ωB97M-V//ωB97X-D3(BJ) gives the breakup of the free negative ion AlHF⁻ into AlH and F⁻ fragments (remark: not checked against measurements) an E_diss at 0 K of 3.15 eV.
ωB97M-V//ωB97X-D3(BJ) predicts that the fragmentation pathway [CrOCl₃]⁺ → CrOCl₂ + [Cl]⁺ (gas phase) (remark: not checked against measurements; unsure, as CCSD(T) disagrees; the double hybrid and the other functionals disagree) has an E_diss at 0 K of 4.64 eV.
ωB97M-V//ωB97X-D3(BJ) gives SiHFI⁺ formation from gaseous SiHFI₂⁺ by neutral loss of I (remark: not checked against measurements) an E_diss at 0 K of 1.26 eV.
ωB97M-V//ωB97X-D3(BJ) gives the gas-phase dissociation GeBr4⁺ → GeBr3 + Br⁺ (remark: not checked against measurements) an E_diss at 0 K of 4.40 eV.
ωB97M-V//ωB97X-D3(BJ) gives the fragmentation pathway [ReO₃Br]⁺ → ReO₃ + [Br]⁺ (gas phase) (remark: not checked against measurements) an E_diss at 0 K of 3.29 eV.
ωB97M-V//ωB97X-D3(BJ) predicts that the breakup of the free negative ion CrO₂Br₂⁻ into CrO₂Br and Br⁻ fragments (remark: not checked against measurements; unsure, as CCSD(T) disagrees; the double hybrid and the other functionals disagree) has an E_diss at 0 K of 3.10 eV.
ωB97M-V//ωB97X-D3(BJ) predicts that the dissociation of gaseous RuH₂(CO)₂⁻ into RuH₂(CO)⁻ and CO (remark: not checked against measurements) has an E_diss at 0 K of 1.98 eV.
ωB97M-V//ωB97X-D3(BJ) predicts that the gas-phase dissociation Ru(chd)(CO)2⁻ → Ru(chd)(CO)⁻ + CO (chd: 1,3-cyclohexadiene) (remark: not checked against measurements) has an E_diss at 0 K of 2.16 eV.